DFT results

O6PbSbTa (space group F-43m) by HSE03 => computed band-gap energy 4.21 eV
anatase-type O2Sn by WC => computed band-gap energy 1.60 eV; vs experimental value: O2Sn (rutile, P42/mnm): band gap 3.54 eV (298 K, direct)
Co8NbTa2Ti (space group R3m), +1.6% strain along [0001], no Poisson relaxation by PBEsol => computed band-gap energy 0.00 eV
O4SnTe (space group Cmmm) by LDA => computed band-gap energy 0.62 eV
CdNiO2 (space group R-3m) by r²SCAN => computed band-gap energy 0.51 eV
PbCdSSe (space group P3m1) by PBE => computed band-gap energy 1.03 eV
PtSe2, atomically thin sheet, -1.5% in-plane biaxial strain by PBEsol => computed band-gap energy 1.28 eV
cubic Hf3N4 (space group I-43d), -1% biaxial strain in the (111) plane by PBE => computed band-gap energy 1.06 eV; vs experimental value: unstrained Hf3N4 (cubic (c-Hf3N4), I-43d): band gap 1.8 eV
γ-N4Si3, (110) in-plane biaxial strain of -0.8% by r2SCAN+D3(BJ) => computed band-gap energy 3.96 eV; vs experimental value: unstrained N4Si3 (c (cubic), Fd-3m): band gap 4.8 eV
ordered W0.5Mo0.5O3 (space group Amm2) by HSE03 => computed band-gap energy 0.92 eV
ordered Hf0.5Ti0.5O2 (space group Pmmm), +2.25% [001]/[100] shear strain by SCAN => computed band-gap energy 2.28 eV; vs experimental value: Hf0.5Ti0.5O2 (orthorhombic, Pbcn): optical gap 3.42 eV (nanostructure, nanocrystalline sputtered film, allowed indirect transition, optical transmission)
ordered W0.5Mo0.5Se1.5Te0.5 (space group P3m1), -2.25% strain along [1-100], no Poisson relaxation by GW (G0W0 from LDA) (remark: doubtful) => computed band-gap energy 0.39 eV
BaI2 (space group P-3m1) by GLLB-SC => computed band-gap energy 6.26 eV
B3GaN2P2 (space group Pmm2), pressurized to 4 GPa by rVV10 => computed band-gap energy 0.53 eV
O5Ta2 (space group P-1), at the lattice parameters of V2O5 by HSE06 => computed band-gap energy 4.65 eV; vs experimental value: unstrained O5Ta2 (phase not stated): band gap 3.9 eV
O3SrTi (space group P6_3/mmc), +3.6% equibiaxial strain in (0001), other strain components zero by r2SCAN+D3(BJ) => computed band-gap energy 2.09 eV; vs experimental value: unstrained O3SrTi (perovskite): band gap 3.2 eV (indirect, approximate)